{"formula": "PbMg30FeO32", "sg": "#123", "xc": "r²SCAN+U", "largest atomic moment [μB]": 3.28, "magnetisation [T]": 0.00, "lead of parallel spins over the best other order [meV per magnetic atom]": -3}
{"formula": "RePd", "sg": "#123", "xc": "r2SCAN", "formation energy [eV per atom]": 0.26}
{"formula": "TiTaN", "sg": "P3m1", "xc": "r²SCAN, with independent particles", "film's extinction coefficient k at 248 nm": 2.21, "film's refractive index n at 248 nm": 2.20}
{"formula": "ZnCr2Te4", "sg": "#227", "xc": "r2SCAN", "width of the hyperbolic range of photon energy [eV]": 0.00, "chroma C*": 2, "lightness L*": 69, "redness a*": -1, "yellowness b*": 1, "share of sunlight that a flat surface absorbs [%]": 62}
{"formula": "Hf", "sg": "P6/mmm", "xc": "the bands' velocities (r²SCAN, with PBEsol's spin-orbit correction)", "plasma energy in r2SCAN, with any correction for spin-orbit coupling [eV]": 3.24}
{"formula": "PtSbS", "sg": "P213", "xc": "r2SCAN", "density [g/cm³]": 9.51, "cohesive energy [eV/atom]": 4.17, "states at Fermi level [per eV per atom]": 0.42}
{"formula": "Heusler Cu2TiAl", "xc": "r²SCAN with the coupling to phonons", "Sommerfeld coefficient γ in r2SCAN, with any correction for spin-orbit coupling [mJ/(mol K²)]": 4.86}
{"formula": "Y2FeGaO6", "sg": "P21/c", "case": "(11-3) surface", "xc": "r²SCAN+U", "surface energy [J/m²]": 1.38}